| Formula | Theory | Remark | Result |
|---|---|---|---|
| Li2O(111) on NdBO3(011) | r2SCAN+rVV10 | - | work of separation 1.31 J/m²; shortest distance across 1.81 Å; interface dipole -0.648 eV |
| TiSb2(112) on Rh(111) | r2SCAN+rVV10 | - | work of separation 3.29 J/m²; shortest distance across 2.55 Å; contact potential -0.727 eV |
| Fm-3m Pd(111) on Cmc21 Ag2GeS3(100) | r2SCAN+rVV10 with HSE06 band edges | this method failed a lab check: a barrier's change between two metals on one substrate | electron barrier 0.436 eV; hole barrier 1.18 eV |
| orthorhombic BaTiO3(010) on AlInP2(112) [zincblende (110)], coincidence cell 2 | r2SCAN+rVV10 | - | work of separation 1.41 J/m²; shortest distance across 1.82 Å; interface dipole -2.16 eV |